First-principles data

- (111) face of rhodium with one molybdenum atom incorporated substitutionally in its first atomic layer: RPBE on rescaled rev-vdW-DF2 geometries (remark: the same calculation in rev-vdW-DF2 missed its lab check on pure metals) energy to replace one rhodium atom with molybdenum using the elemental solids as reservoirs -0.55 eV, segregation energy ΔE_seg referenced to a like site 4.3 Å beneath the surface (negative values favour this site) 0.44 eV
- Ge in place of one Ni atom 1.4 Å below the Al-terminated NiAl(100) surface: RPBE on rescaled rev-vdW-DF2 geometries (remark: the same calculation in rev-vdW-DF2 missed its lab check on pure metals; the clean slab may be magnetic; metastable, as the impurity lies over 1 eV lower away from the site) E_sub (Ge from Ge(s), Ni to FM Ni(s)) 2.20 eV
- (110) face of tantalum with one boron atom incorporated substitutionally in its first atomic layer, B relaxes off the site: rev-vdW-DF2 (remark: this method missed its lab check on pure metals) E_form(B_Ta) with respect to BH3(g) − 3/2 H2(g) and solid Ta -0.46 eV, segregation energy ΔE_seg referenced to a like site 4.6 Å beneath the surface (negative values favour this site) -1.08 eV
- substitutional Sb at a site 1.5 Å below the W(100) surface: BEEF-vdW on rescaled rev-vdW-DF2 geometries (remark: the same calculation in rev-vdW-DF2 missed its lab check on pure metals) E_form(Sb_W) with respect to SbH3(g) − 3/2 H2(g) and solid W 0.52 eV, segregation energy ΔE_seg referenced to a like site 4.6 Å beneath the surface (negative values favour this site) -0.71 eV
- substitutional As at a site 2.3 Å below the Pt(111) surface: r2SCAN+rVV10 on rescaled rev-vdW-DF2 geometries (remark: the same calculation in rev-vdW-DF2 missed its lab check on pure metals) E_form(As_Pt) with respect to AsH3(g) − 3/2 H2(g) and solid Pt -1.07 eV, segregation energy ΔE_seg referenced to a like site 4.6 Å beneath the surface (negative values favour this site) -0.44 eV
- Ge substituting for one Si atom at a depth of 2.7 Å in Si-terminated IrSi(011), axes b < a < c: RPBE on rescaled rev-vdW-DF2 geometries (remark: the same calculation in rev-vdW-DF2 missed its lab check on pure metals) energy to replace one silicon atom with germanium using the elemental solids as reservoirs 0.88 eV, segregation energy ΔE_seg referenced to a like site 4.5 Å beneath the surface (negative values favour this site) 0.03 eV
- NiSi(010) slab with one Cu atom substituted at the Ni site 5.0 Å below its Ni/Si-terminated surface, axes b < a < c: r2SCAN+rVV10 on rescaled rev-vdW-DF2 geometries (remark: the same calculation in rev-vdW-DF2 missed its lab check on pure metals) E_sub (Cu from Cu(s), Ni to FM Ni(s)) 1.31 eV
- boron replacing one silicon atom 0.5 Å beneath the C54-phase TiSi2(131) surface terminated by silicon and titanium, axes a < b < c: rev-vdW-DF2 (remark: this method missed its lab check on pure metals; a host atom moved far off its site) E_form(B_Si) with respect to BH3(g) − 3/2 H2(g) and solid Si -0.26 eV, segregation energy ΔE_seg referenced to a like site 4.6 Å beneath the surface (negative values favour this site) -0.86 eV
- substitutional Ru at a site 4.5 Å below the Ti(0001) surface: r2SCAN+rVV10 on rescaled rev-vdW-DF2 geometries (remark: the same calculation in rev-vdW-DF2 missed its lab check on pure metals; magnetic, but relaxed without spin) energy to replace one titanium atom with ruthenium using the elemental solids as reservoirs -0.50 eV
- Cu substituting for one Ir atom at a depth of 0.3 Å in Al/Ir-terminated IrAl(110): rev-vdW-DF2 (remark: this method missed its lab check on pure metals) energy to replace one iridium atom with copper using the elemental solids as reservoirs 0.69 eV, segregation energy ΔE_seg referenced to a like site 4.4 Å beneath the surface (negative values favour this site) -0.80 eV
- B in place of one Nb atom 4.1 Å below the Si-terminated NbSi2(10-12) surface, B relaxes off the site: rev-vdW-DF2 (remark: this method missed its lab check on pure metals; metastable, as the impurity lies lower away from the site) E_form(B_Nb) with respect to BH3(g) − 3/2 H2(g) and solid Nb 3.76 eV
- single Ga-for-Ta substitution 3.3 Å under the terminating Si plane of TaSi2(10-12): rev-vdW-DF2 (remark: this method missed its lab check on pure metals) E_form(Ga_Ta) with respect to GaH3(g) − 3/2 H2(g) and solid Ta 1.90 eV, segregation energy ΔE_seg referenced to a like site 4.2 Å beneath the surface (negative values favour this site) -0.49 eV
- Ag substituting for one Si atom at a depth of 6.1 Å in Si-terminated CoSi2(111): rev-vdW-DF2 (remark: this method missed its lab check on pure metals; the thin clean slab is slightly more stable with its upper planes slid) energy to replace one silicon atom with silver using the elemental solids as reservoirs 2.15 eV
- Li_Ru in a-Ru50Ta50, mean over sites: r²SCAN (remark: not checked against measurements; a learned potential made the glass; only 2 sites gave a value) site-substitution energy against elemental bulk Li and Ru 0.92 eV
- TiSi(210) slab with one O atom substituted at the Si site 3.4 Å below its Si/Ti-terminated surface, axes b < c < a, O relaxes off the site: rev-vdW-DF2 (remark: this method missed its lab check on pure metals) ΔE for host + H2O(g) → host with O replacing one Si + H2(g) + Si(s) 0.06 eV, segregation energy ΔE_seg referenced to a like site 5.0 Å beneath the surface (negative values favour this site) -0.36 eV
- single P-for-Ta substitution 4.0 Å under the terminating Al plane of Al3Ta(110), P relaxes off the site: BEEF-vdW on rescaled rev-vdW-DF2 geometries (remark: the same calculation in rev-vdW-DF2 missed its lab check on pure metals) E_form(P_Ta) with respect to PH3(g) − 3/2 H2(g) and solid Ta 1.98 eV
- substitutional Ag at a site 4.1 Å below the Cu(111) surface: r2SCAN+rVV10 on rescaled rev-vdW-DF2 geometries (remark: the same calculation in rev-vdW-DF2 missed its lab check on pure metals) energy to replace one copper atom with silver using the elemental solids as reservoirs 0.54 eV
- As in place of one Sc atom 2.6 Å below the Al/Sc-terminated Al3Sc(111) surface, As relaxes off the site: rev-vdW-DF2 (remark: this method missed its lab check on pure metals) E_form(As_Sc) with respect to AsH3(g) − 3/2 H2(g) and solid Sc 1.34 eV, segregation energy ΔE_seg referenced to a like site 4.9 Å beneath the surface (negative values favour this site) -0.75 eV
- (100) face of molybdenum with one magnesium atom incorporated substitutionally in its first atomic layer: BEEF-vdW on rescaled rev-vdW-DF2 geometries (remark: the same calculation in rev-vdW-DF2 missed its lab check on pure metals) energy to replace one molybdenum atom with magnesium using the elemental solids as reservoirs -1.25 eV
- Ga in place of one Mo atom 1.7 Å below the Si-terminated hexagonal MoSi2(10-11) surface, Ga relaxes off the site: RPBE on rescaled rev-vdW-DF2 geometries (remark: the same calculation in rev-vdW-DF2 missed its lab check on pure metals) E_form(Ga_Mo) with respect to GaH3(g) − 3/2 H2(g) and solid Mo 0.46 eV, segregation energy ΔE_seg referenced to a like site 4.6 Å beneath the surface (negative values favour this site) -2.22 eV
- O in place of one Ru atom 4.3 Å below the Al-terminated RuAl(100) surface, O relaxes off the site: r2SCAN+rVV10 on rescaled rev-vdW-DF2 geometries (remark: the same calculation in rev-vdW-DF2 missed its lab check on pure metals) ΔE for host + H2O(g) → host with O replacing one Ru + H2(g) + Ru(s) 2.33 eV
- single Ru-for-Mo substitution 1.5 Å under the terminating Si plane of Mo3Si(110): BEEF-vdW on rescaled rev-vdW-DF2 geometries (remark: the same calculation in rev-vdW-DF2 missed its lab check on pure metals) energy to replace one molybdenum atom with ruthenium using the elemental solids as reservoirs 0.27 eV, segregation energy ΔE_seg referenced to a like site 4.1 Å beneath the surface (negative values favour this site) -0.16 eV
- single Pt-for-Ti substitution 1.3 Å under the terminating Al plane of Al3Ti(110): BEEF-vdW on rescaled rev-vdW-DF2 geometries (remark: the same calculation in rev-vdW-DF2 missed its lab check on pure metals) energy to replace one titanium atom with platinum using the elemental solids as reservoirs -0.22 eV, segregation energy ΔE_seg referenced to a like site 4.0 Å beneath the surface (negative values favour this site) 0.11 eV
- Br_Al in the surface plane of γ-TiAl(110) (Al termination), indices of the four-atom cell: rev-vdW-DF2 (remark: this method missed its lab check on pure metals) incorporation energy of Br in place of Al (Br supplied by gaseous HBr minus ½ H2, displaced atom going to crystalline Al) -0.45 eV, segregation energy ΔE_seg referenced to a like site 5.5 Å beneath the surface (negative values favour this site) -2.80 eV